DFT results

crystal & space group & theory & remark & formation energy per atom [eV atom⁻¹] & experimental value \\
\hline
CrCdTlF6 & P312, no. 149 & rMS-RPBEl & doubtful: it includes the strain energy of another functional's geometry & -2.21 & - \\
Al2ZnO4 & P-42m, no. 111 & MACE-MPA-0 (machine-learned potential) & - & -2.61 & Al2ZnO4 (cubic, Fd-3m): formation enthalpy = -2067 kJ/mol \\
ZnNiAs & Pmn21, no. 31 & DFT (PBEsol) & - & -0.20 & - \\
Mo4Se6TeS & P1, no. 1 & r²SCAN+D3(BJ)-ATM & doubtful: it includes the strain energy of another functional's geometry & -0.62 & - \\